When a freestanding (111) thin film (t = 1.18 nm) of ScAl$_{3}$ (#221) (5 atomic layers thick, top surface covered by an ordered fluorine overlayer at 3.5 atoms nm⁻²) is calculated with RPBE on rescaled r2SCAN geometries (remark: not checked against measurements), the adsorption energy per F atom relative to ½ F$_{2}$ (negative = bound, no ZPE) is -4.14 eV.
When a freestanding (110) thin film (t = 0.76 nm) of Cu (#225) (6 atomic layers thick, top surface covered by an ordered fluorine overlayer at 5.5 atoms nm⁻²) is calculated with r²SCAN (remark: not checked against measurements), the adsorption energy per F atom relative to ½ F$_{2}$ (negative = bound, no ZPE) is -3.43 eV.
We ran r²SCAN on a freestanding (010) thin film (t = 0.67 nm) of NiSi (#62) (4 atomic layers thick, top surface covered by an ordered fluorine overlayer at 3.5 atoms nm⁻²) (remark: not checked against measurements) and found that its adsorption energy per F atom relative to ½ F$_{2}$ (negative = bound, no ZPE) is -4.46 eV.
When a freestanding (0001) thin film (t = 1.75 nm) of MoP (#187) (11 atomic layers thick, Mo-terminated top and bottom, top side covered with 5.5 ordered F adatoms per nm²) is calculated with PBEsol on rescaled r2SCAN geometries (remark: not checked against measurements), the adsorption energy per F atom relative to ½ F$_{2}$ (negative = bound, no ZPE) is -4.07 eV.
When a freestanding (001) thin film (t = 0.59 nm) of NbAs (#109) (asymmetric slab of 4 atomic layers, ordered F adlayer (8.3 atoms/nm²) on the Nb-terminated top surface) is calculated with r²SCAN (remark: not checked against measurements; magnetic here, unlike the bulk, perhaps spuriously), the adsorption energy per F atom relative to ½ F$_{2}$ (negative = bound, no ZPE) is -4.69 eV.
We ran RPBE on rescaled r2SCAN geometries on a freestanding (110) thin film (t = 1.21 nm) of AlNi (#221) (6 atomic layers thick, top surface covered by an ordered fluorine overlayer at 8.6 atoms nm⁻²) (remark: not checked against measurements) and found that its adsorption energy per F atom relative to ½ F$_{2}$ (negative = bound, no ZPE) is -3.44 eV.